Computed values

| formula | space group | case | theory | remark | result |
|---|---|---|---|---|---|
| TiTaCN | R3m, rhombohedral | (11-20) surface, 7.7 Å slab | DFT-HSE06 | doubtful: it includes the strain energy of another functional's geometry | specific surface energy 3.19 J m-2 |
| CaAuIn | Pnma, orthorhombic | (100) surface, 10.9 Å slab | DFT-PBEsol | - | E_vac − EF 2.80 eV |
| Sc2BiSbO8 | Immm, orthorhombic | - | DFT-r2SCAN | - | volume per atom 12.4 Å^3/atom |
| FrLuS2 | R-3m, rhombohedral | - | PET-MAD-S 1.6+D3(BJ) (machine-learned potential) | - | Voigt–Reuss–Hill shear modulus 26.09 GPa; Hill-averaged Young's modulus 65.81 GPa; νH 0.261; longitudinal wave velocity of the polycrystalline aggregate 3.446 km/s; shear sound speed (polycrystalline) 1.959 km/s; θD from elastic constants 213.0 K |
| ZrPdAg | P4/nmm, tetragonal | vanadium on the Zr site, 1 in every 8 substituted | DFT-PBEsol | - | substitutional energy 1.08 eV |
| K2SrZn2Se2S2 | Cm, monoclinic | - | SevenNet-0+D3(BJ) (machine-learned potential) | - | formation enthalpy -1.28 eV/atom |
| HfSnPtSe6 | R3 | sheet, 2 layers | r2SCAN+D3(BJ) | - | electron effective mass m* 1.44 m_e |
| ScInN2 | P3m1 | - | DFT-HSE06 | - | calculated Eg (direct) 2.182 eV |
| VInO3 | R3c, rhombohedral | - | TPSS | - | net magnetization 0.40 μB/atom |
| stannite Cu2CdSnS4 | I-42m | Mn substituting for Sn, 1 in 4 | DFT-r2SCAN | - | lattice parameter a 5.564 Å; lattice parameter c 10.79 Å; doped-site bond distance d_avg, averaged over the 4 nearest neighbours 2.325 Å; volumetric strain based on volume per atom -1.546 % |
| PtPd3Se8 | C2/m, monoclinic | - | r2SCAN+D3(BJ) | - | volume per atom 20.0 Å^3/atom |
| Zr3CoNi2Al3 | P-62m, hexagonal | (10-10) surface, 5.9 Å slab | DFT (LDA) | - | density of states within about 0.2 eV of the Fermi energy 1.062 states/eV per atom |
| Ti3SnC | Cmcm, orthorhombic | - | r2SCAN+rVV10 | - | density of states within about 0.4 eV of the Fermi energy 0.636 states/eV per atom |
| Pd5ZnBi | P4/mmm, tetragonal | Sb_Bi defect, 1 in every 4 substituted | DFT-r2SCAN | - | density of states within about 0.4 eV of the Fermi energy 0.502 states/eV per atom |
| rhombohedral CrCl3 | R-3, rhombohedral | 2D sheet, 1-layer slab | rev-vdW-DF2 | - | cleavage energy 0.22 J m-2 |
| cubic TiAl3 | - | Cd_Ti defect, 1 in every 8 substituted | BEEF-vdW | - | density of states within about 0.4 eV of the Fermi energy 0.531 states/eV per atom |
| Mo3Al8 | C2/m, monoclinic | - | DFT-PBEsol | - | volume per atom 14.8 Å^3/atom |
| LuH2Br | - | neutral Vac_Lu defect in a sheet, 32-atom simulation cell | r2SCAN+rVV10 | doubtful | E_vac − EF 6.81 eV |
| Y6ScAlN8 | P2/m, monoclinic | neutral Vac_N defect (site 4 of 4), 32-atom simulation cell | DFT-PBEsol | - | calculated maximum gap around the Fermi energy 0.317 eV; calculated E_gap (HOMO-LUMO) 0.000 eV |
| NbMoO5 | P4/nmm, tetragonal | F_O defect (next to 1 Nb), 1 in every 20 substituted | PBEsol+U | - | density of states within about 0.4 eV of the Fermi energy 0.342 states/eV per atom |
| Zr5Al2Sb | Fmmm, orthorhombic | neutral Vac_Al defect, 32-atom simulation cell | MS-PBEl | doubtful: the average over energy may be far from the value at the Fermi level itself, and can even change the other way | density of states within about 0.4 eV of the Fermi energy 1.026 states/eV per atom |
| PbO2 | Pnma, orthorhombic | (100) surface, 4.1 Å slab | WC | - | specific surface energy 0.58 J m-2 |
| SrMnSb2 | P4/nmm, tetragonal | - | DFT-PBEsol | not the ground state | net magnetization 0.87 μB/atom |
| Ba2Ag4BiAs3 | P-4m2, tetragonal | neutral Kr_i defect, 30-atom simulation cell | DFT-r2SCAN | - | density of states within about 0.4 eV of the Fermi energy 0.245 states/eV per atom |